Formula	Space group	System	Functional	Energy of formation [eV per atom]
tetragonal HfO6Pb2Ru	I4mm	-	DFT-PBEsol	-1.8
trigonal BiCl6CuRb2	P-3m1	-	DFT-PBEsol	-1.3
rhombohedral indium bismuthide	R-3m	-	DFT-PBE	0.1
GeSc2Te4	-	sheet	PET-OMat-S (machine-learned potential)	-0.9